Calculated properties

[CAM-B3LYP] gahnite (Al2ZnO4): calculated largest gap near E_F = 9.340 eV, calculated electronic gap between occupied and empty levels = 9.340 eV
[DFT (PBEsol)] SrHN [Pnma, #62]: average volume per atom = 13.5 Å³/atom
[DFT (r2SCAN)] BaVNiP2 [I-4m2]: net magnetization = 0.21 μB per atom
[DFT (PBEsol)] GaAcF6(11-20) [R-3m, #166], 10.7 Å film: electron affinity (EA) = 3.00 eV
[DFT (PBEsol)] AlTi3Mg2S8 [R-3m, #166], point defect Ag_Mg, 1 in 4: DOS within ~0.4 eV of E_F = 0.526 states/eV per atom, spin polarization near the Fermi level = 23.27 %, total magnetic moment per cell = 2.678 μB, maximum spin magnetic moment on a single atom = 0.355 μB
[DFT (LDA)] Pd6Ca2Sb(100) [C2/m, #12], 9.5 Å film: work function = 3.89 eV
[HISS] Cu3Au13 [Amm2, #38], point defect Pt_Au (site 4 of 7), 1 in 26: DOS within ~0.4 eV of E_F = 0.212 states/eV per atom
[DFT (r2SCAN)] Zn2Pd2Ba [Fmmm, #69]: DOS within ~0.4 eV of E_F = 0.353 states/eV per atom, polycrystalline Poisson's ratio ν (Hill average) = 0.353, polycrystalline P-wave velocity = 3.411 km s⁻¹, S-wave velocity of the polycrystalline material = 1.624 km s⁻¹, θ_D from the mean sound velocity = 197.4 K
[hybrid DFT (HSE06)] Bi2SnBa2(001) [Immm, #71], 5.1 Å film: calculated energy band gap = 0.00 eV
[HISS] Cu10MgSr [Pmmm, #47], point defect V_Cu^0 (site 4 of 5), 24-atom cell: DOS within ~0.4 eV of E_F = 0.258 states/eV per atom
[vdW-DF-cx] Li4ZrTiO6 [C2]: formation energy per atom = -2.98 eV/atom
[DFT (r2SCAN)] Cu5Pt [Cm, #8]: a-axis length = 9.478 Å, lattice constant b = 2.691 Å, lattice parameter c = 6.009 Å
[DFT (r2SCAN)] NaCa2AgBr6 [R3], Mg substituting for Ca (site 1 of 2), 1 in 6: a-axis length = 7.228 Å, lattice parameter c = 19.72 Å, average distance from the impurity site to the 6 nearest atoms = 2.709 Å, lattice volume change on a per-atom basis = -2.262 %
[BEEF-vdW] NiPt5Fe6 [Immm, #71], point defect V_Fe^0 (next to 4 Fe, 2 Ni and 6 Pt), 36-atom cell, from the pure elements (remark: doubtful: it includes the strain energy of another functional's geometry): formation enthalpy = 1.39 eV
[DFT (r2SCAN)] B19 IrW(110) [Pmma, #51], 3.5 Å film: calculated energy band gap = 0.00 eV
[DFT (PBEsol)] LaBaNO [Pmc21, #26], point defect V_La^0, 32-atom cell: calculated largest gap near E_F = 1.074 eV, calculated electronic gap between occupied and empty levels = 0.000 eV
[DFT (PBEsol)] SnRu5Ti4 [P4/mmm, #123]: elastic constant C33 = 424.0 GPa, elastic constant C44 = 95.47 GPa, polycrystalline Poisson's ratio ν (Hill average) = 0.288, polycrystalline P-wave velocity = 6.394 km s⁻¹, S-wave velocity of the polycrystalline material = 3.490 km s⁻¹, θ_D from the mean sound velocity = 474.9 K
[DFT (r2SCAN)] Ta2MgN4 [Cmcm, #63]: a-axis length = 3.016 Å, lattice constant b = 9.893 Å, lattice parameter c = 10.42 Å
[AM05] Cr4WSc [F-43m, #216], point defect Mo_W, 25% Mo: DOS within ~0.4 eV of E_F = 0.791 states/eV per atom
[DFT (PBEsol)] CuGdO2 [R-3m, #166]: average volume per atom = 15.7 Å³/atom
[DFT (PBEsol)] Co3MnB2 [Fmm2, #42]: DOS within ~0.4 eV of E_F = 0.873 states/eV per atom, spin polarization near the Fermi level = -21.40 %, maximum spin magnetic moment on a single atom = 2.135 μB
[hybrid DFT (HSE06)] Mg3BN3 [P63/m, #176], point defect B_i^0, 28-atom cell: calculated largest gap near E_F = 0.974 eV, calculated electronic gap between occupied and empty levels = 0.974 eV, total magnetic moment per cell = 1 μB, maximum spin magnetic moment on a single atom = 0.291 μB
[DFT (r2SCAN)] W3Mo3Al2 [Pmm2], In substituting for Al (site 1 of 2), 1 in 8: a-axis length = 4.945 Å, lattice constant b = 5.009 Å, lattice parameter c = 4.979 Å, average distance from the impurity site to the 12 nearest atoms = 2.831 Å, lattice volume change on a per-atom basis = 1.108 %
[DFT (r2SCAN)] tetragonal YOCl [P4/nmm], (100) surface, 7.7 Å film: VBM depth below vacuum = 7.04 eV
[DFT (r2SCAN)] scheelite-type VYO4, point defect Te_V, 1 in 4: total magnetic moment per cell = 0.999 μB, maximum spin magnetic moment on a single atom = 0.213 μB
[hybrid DFT (HSE06)] MgHfN2 [R-3m], P substituting for N, 1 in 14: calculated largest gap near E_F = 1.809 eV, calculated electronic gap between occupied and empty levels = 1.809 eV
[rVV10] CuF3 [C2/m, #12], sheet, 2 layers: cleavage energy = 0.24 J/m2
[DFT (r2SCAN)] AlSiCN [P3m1], (11-20) surface, 9.3 Å film: electron affinity (EA) = 2.90 eV
[DFT (PBEsol)] Na5SbO5 [C2/m, #12]: formation energy per atom = -1.60 eV/atom
[DFT (r2SCAN)] MoVGe4 [Cmmm, #65]: DOS within ~0.4 eV of E_F = 0.370 states/eV per atom, formation energy referenced to the I4/mmm phases of MoGe2 and VGe2 = 0.879 meV per atom
[hybrid DFT (HSE06)] GaAgSe2 [P-4m2, #115], point defect Ag_Se^0, 32-atom cell, from the pure elements (remark: doubtful: it includes the strain energy of another functional's geometry): formation enthalpy = 3.05 eV
[DFT (PBEsol)] Ti2WTa3C6 [P-1, #2], point defect W_Ti^0, 24-atom cell: DOS within ~0.4 eV of E_F = 0.313 states/eV per atom